First-principles data

When randomly placed Pt vacancies in PtSi [Pnma] (12.0 per 100 lattice sites, or 24% of the Pt sites, atoms at rest, averaged over directions) is calculated with PBEsol + Kubo-Greenwood (remark: not checked against measurements; the perfect host distorts too; part may come from the host's own distortion; a cell changed shape, which a film might not allow), the electrical resistivity in the T → 0 limit is 197 μΩ cm and the specific residual resistivity of the defects ρ_0/c is 16 μΩ cm per % of sites.
We ran optB88-vdW//rev-vdW-DF2 on the BHF2 adsorbate on W(110) (remark: the same calculation in rev-vdW-DF2 missed its lab check on binding energies) and found that its harmonic free energy of adsorption at 10 Pa and 200 °C is 0.08 eV, its harmonic free energy of adsorption at 10 Pa and 300 °C is 0.34 eV and its harmonic free energy of adsorption at 10 Pa and 400 °C is 0.59 eV.
When the dissociation of adsorbed Al(C2H5)3 into adsorbed Al(C2H5)2 and C2H5 on mixed Al/Ni-terminated NiAl(110) precovered with 12.8 aluminum atoms per nm² (supercell area of 0.94 nm²) is calculated with harmonic transition-state theory on RPBE//rev-vdW-DF2 (remark: an adsorbed state may be short-lived; no saddle, as the path falls straight to the products; may be too fast, as any rise to the separated fragments isn't counted), the log10 of the forward rate coefficient in s⁻¹ at 200 °C is 11.8, the log10 of the forward rate coefficient in s⁻¹ at 300 °C is 11.9 and the log10 of the forward rate coefficient in s⁻¹ at 400 °C is 11.9.
We ran scalar-relativistic ωB97M-V on the isolated neutral Na–Ru diatomic system (lowest potential curve found, separated-atom asymptote set to zero) (remark: not checked against measurements) and found that its pair interaction energy at an interatomic distance of 1.1 Å is 53.38 eV, its pair interaction energy at an interatomic distance of 1.2 Å is 34.50 eV, its pair interaction energy at an interatomic distance of 1.3 Å is 21.90 eV, its pair interaction energy at an interatomic distance of 1.4 Å is 14.02 eV, its pair interaction energy at an interatomic distance of 1.5 Å is 9.129 eV and its pair interaction energy at an interatomic distance of 1.6 Å is 6.100 eV.
When O_i in a-In-Ga-Zn-O (In:Ga:Zn = 2:1:1) (site-averaged) is calculated with HSE06 (remark: a learned potential made the glass; not checked against measurements, and a related check on crystals missed), the (2−/0) thermodynamic transition level above the valence band edge is 1.48 eV.
When gaseous BBr3(SMe2)⁻ (doublet, in loosely held pieces, anion of: tribromo(dimethyl sulfide)boron) is calculated with ωB97X-D3(BJ), the Hirshfeld atomic charge of B is -0.02 e, the Hirshfeld atomic charge of each Br is -0.23 e, the Hirshfeld spin population ρ_spin(B) is 0.00 and the Hirshfeld spin population on each Br atom is 0.00.
When a Ti atom (bonded to 5 N at 2.05 to 2.15 Å and 1 O at 2.21 Å; in the electrode's outer plane) in a stack of TiN(001)/a-Ta2O5/TiN(001) stack is calculated with r²SCAN ΔSCF (remark: atoms' shifts narrowly missed their lab check; one small model of the interface), the Ti 2p3/2 core-electron binding energy (CEBE) from the Fermi level, with one-line calibration to experiment is 455.37 eV and the XPS binding-energy shift of Ti 2p referenced to the average line in the electrode's interior is 0.25 eV.
We ran ωB97M-V//ωB97X-D3(BJ) on gaseous ZrCl3(NH2) (name: amidotrichlorozirconium) and found that its contribution of zirconium 4d atomic orbitals to the molecular orbital holding the excess electron in the relaxed anion is 73 %, its contribution of chlorine 3p atomic orbitals to the molecular orbital holding the excess electron in the relaxed anion is 11 %, its contribution of zirconium 5s atomic orbitals to the molecular orbital holding the excess electron in the relaxed anion is 6 %, its proportion of the added electron's orbital lying outside the occupied shells of the free atoms at the optimized anion geometry is 8 % and its root-mean-square radius of the excess electron's orbital at the optimized anion geometry is 1.6 Å.
When monoclinic (P21/c) Hf0.5Zr0.5O2 with Al on 6.25% of the cation sites and compensating vacancies on 1.56% of the O sites (clamped to the polar phase's (001) plane at +1% biaxial strain, in its own lowest orientation, one quasi-random Hf15Zr15Al2O63 cell) is calculated with LDA (remark: not checked against measurements), the ε_r^S (static, mean) is 17.8, the static relative permittivity perpendicular to the film, strain fixed, long and twofold axes in-plane is 20.5, the average high-frequency dielectric constant ε_∞ is 5.01, the lowest principal clamped static permittivity ε^S is 15.0, the intermediate principal static κ at fixed strain is 17.9 and the largest principal static ε_r at constant strain is 20.6.
We ran PBEsol on the band of the rock of CH3 bonded to Si (mixed with the wag of SiH2 bonded to C and Si; Si-C stretch of CH3 bonded to Si; the lower in wavenumber of 2 such; one mode per cell) at the reacting site after the step SiH3CH3(g) → SiH2CH3* + H* (at two bonded surface atoms (bare Si and bare Si)) on otherwise H-covered Si(110) (1.3 nm² cell) (remark: not checked against measurements; the product may have lower forms; rough, from few k-points) and found that its integrated IR absorption intensity per cell, summed over both in-plane polarisations is 15 km/mol.
When perovskite BaSnO3 ((111) film at 0% biaxial strain, space group R-3c, pseudocubic axes a ≤ b ≤ c) is calculated with PBEsol (remark: the same calculation in r2SCAN+rVV10 missed its lab check; its symmetry isn't settled; the gap is narrow, which makes responses unsure; r2SCAN+rVV10 missed a lab check of how strain shifts anatase's soft mode), the Δε_soft/ε_ion along a is 0.14, the fraction of the b-axis ionic permittivity due to the soft mode is 0.14 and the proportion of the ionic dielectric response along c arising from the soft phonon is 0.14.
We ran r²SCAN on Si3Ge (P-4m2) with C on 2.08% of the Si sites (7.5×10²⁰ cm⁻³) (ordered alloy, periodic array of neutral dopants, site beside 4 Si, at the undoped r2SCAN lattice, site symmetry -42m, no spin-orbit coupling) (remark: not checked against measurements; another form is close in energy, and other methods may prefer it) and found that its cell volume times rms matrix element of the dopant potential between conduction states separated by 0.57 Å⁻¹ and lying 0.21 eV from the band edge is 50 eV Å³.
When a C atom (bonded to 3 H and C; one of 2 alike) of intact adsorbed 3-hexyne on Mo(110) with one threefold-site O atom per two top-layer Mo atoms (2×1 periodicity) (coverage 0.89 × 10¹⁴ cm⁻²) is calculated with PBEsol ΔSCF on r²SCAN+rVV10 geometries (remark: its lab check passed, but had no case like this; a bond of the surface opens), the C 1s core-level binding energy (CLBE, Fermi-level reference, aligned to one measured peak) is 284.39 eV.
When a Zn atom (bonded to 4 O; 3.05 Å from the defect) at an O vacancy holding one H (charge +1; as H on metal; the missing O was bonded to 1 In and 2 Zn; nearest metals Zn at 1.8 Å, In at 2.0 Å, Zn at 3.0 Å, Zn at 3.1 Å and Ga at 3.1 Å) in amorphous oxide with a metal composition of In:Ga:Zn = 1:1:4 is calculated with LAK on r²SCAN geometries (remark: such values missed their lab check; a learned potential made the glass), the ⁶⁷Zn quadrupole coupling C_Q (eQV_zz/h) is 29.7 MHz.
We ran detailed balance with unit sticking on rev-vdW-DF2 on HI adsorbed on the N-terminated (10-11) surface of ε-TaN (remark: this method missed its lab check on binding energies; some starts fell apart, so it may be short-lived) and found that its log10 of the desorption rate constant in s⁻¹ at 200 °C is 3.5, its log10 of the desorption rate constant in s⁻¹ at 300 °C is 5.5 and its log10 of the desorption rate constant in s⁻¹ at 400 °C is 6.9.
We ran LAK on r²SCAN geometries on an O atom (bonded to 3 Ga; 2.54 Å from the defect) at an O vacancy (charge +2; the missing O was bonded to 3 Ga; nearest metals Ga at 1.7 Å, Ga at 2.0 Å, Ga at 2.0 Å, Ga at 3.0 Å and Ga at 3.5 Å) in amorphous Ga2O3 (remark: such values missed their lab check; a learned potential made the glass; includes a lasting rearrangement of the glass) and found that its ¹⁷O quadrupolar coupling constant C_Q is 5.88 MHz.